Calculated properties

formula	symmetry	system	functional	remark	result
TiSi	Pnma	dissolved Ir, rich limits set by the pure elements or spontaneous vacancies, ignoring other compounds	optB86b-vdW on r2SCAN geometries	not checked against measurements	Q$_{int}$ (equilibrium, Ti-rich, from the most stable site) 5.37 eV; Q$_{int}$ (equilibrium, Si-rich, from the most stable site) 4.39 eV
VN	P-6m2	dissolved Au, rich limits set by the pure elements or spontaneous vacancies, ignoring other compounds	optB86b-vdW on r2SCAN geometries	not checked against measurements	Q$_{int}$ (equilibrium, V-rich, from the most stable site) 9.29 eV; Q$_{int}$ (equilibrium, N-rich, from the most stable site) 12.02 eV
trimolybdenum silicide (Mo$_{3}$Si)	Pm$\bar{3}$n	Os in solid solution, Δμ$_{i}$ ≤ 0 and vacancy E$_{f}$ ≥ 0 as the only bounds on the rich limits, no limits from other compounds	PBEsol on r2SCAN geometries	not checked against measurements; a lower, disordered structure isn't counted; this route is in doubt	Q$_{int}$ (equilibrium, Mo-rich, from the most stable site) 7.71 eV; Q$_{int}$ (equilibrium, Si-rich, from the most stable site) 7.79 eV
molybdenum monophosphide (MoP)	P$\bar{6}$m2	Ni in solid solution, Δμ$_{i}$ ≤ 0 and vacancy E$_{f}$ ≥ 0 as the only bounds on the rich limits, no limits from other compounds	RPBE on r2SCAN geometries	not checked against measurements	Q$_{int}$ (equilibrium, Mo-rich, from the most stable site) 2.94 eV; Q$_{int}$ (equilibrium, P-rich, from the most stable site) 3.82 eV
WSi2	I4/mmm	dissolved Sb, rich limits set by the pure elements or spontaneous vacancies, ignoring other compounds	RPBE on r2SCAN geometries	not checked against measurements; may not be converged with the cell's size; this route is in doubt	Q$_{int}$ (equilibrium, W-rich, from the most stable site) 9.09 eV; Q$_{int}$ (equilibrium, Si-rich, from the most stable site) 8.64 eV
TaSi2	P6222	dissolved Os, rich limits set by the pure elements or spontaneous vacancies, ignoring other compounds	PBEsol on r2SCAN geometries	not checked against measurements	Q$_{int}$ (equilibrium, Ta-rich, from the most stable site) 4.34 eV; Q$_{int}$ (equilibrium, Si-rich, from the most stable site) 6.09 eV
hafnium diboride (HfB$_{2}$)	P6/mmm	Co in solid solution, Δμ$_{i}$ ≤ 0 and vacancy E$_{f}$ ≥ 0 as the only bounds on the rich limits, no limits from other compounds	r2SCAN	not checked against measurements; may not be converged with the cell's size; this route is in doubt	Q$_{int}$ (equilibrium, Hf-rich, from the most stable site) 7.28 eV; Q$_{int}$ (equilibrium, B-rich, from the most stable site) 7.27 eV
hafnium(IV) carbide (HfC)	Fm$\bar{3}$m	Na in solid solution, Δμ$_{i}$ ≤ 0 and vacancy E$_{f}$ ≥ 0 as the only bounds on the rich limits, no limits from other compounds	r2SCAN	not checked against measurements	Q$_{int}$ (equilibrium, Hf-rich, from the most stable site) 3.36 eV; Q$_{int}$ (equilibrium, C-rich, from the most stable site) 4.80 eV
W	Pm-3n	dissolved Fe	PBEsol on r2SCAN geometries	the same calculation in r2SCAN missed its lab check	Q$_{int}$ (equilibrium, from the most stable site) 4.94 eV
titanium disilicide (TiSi$_{2}$)	Cmcm	Sn in solid solution, Δμ$_{i}$ ≤ 0 and vacancy E$_{f}$ ≥ 0 as the only bounds on the rich limits, no limits from other compounds	PBEsol on r2SCAN geometries	not checked against measurements	Q$_{int}$ (equilibrium, Ti-rich, from the most stable site) 7.67 eV; Q$_{int}$ (equilibrium, Si-rich, from the most stable site) 6.66 eV
iridium monosilicide (IrSi)	Pnma	Co in solid solution, Δμ$_{i}$ ≤ 0 and vacancy E$_{f}$ ≥ 0 as the only bounds on the rich limits, no limits from other compounds	optB86b-vdW on r2SCAN geometries	not checked against measurements	Q$_{int}$ (equilibrium, Ir-rich, from the most stable site) 2.73 eV; Q$_{int}$ (equilibrium, Si-rich, from the most stable site) 4.03 eV
cobalt disilicide (CoSi$_{2}$)	Fm$\bar{3}$m	Pd in solid solution, Δμ$_{i}$ ≤ 0 and vacancy E$_{f}$ ≥ 0 as the only bounds on the rich limits, no limits from other compounds	PBEsol on r2SCAN geometries	not checked against measurements; this route is in doubt	Q$_{int}$ (equilibrium, Co-rich, from the most stable site) 2.86 eV; Q$_{int}$ (equilibrium, Si-rich, from the most stable site) 3.67 eV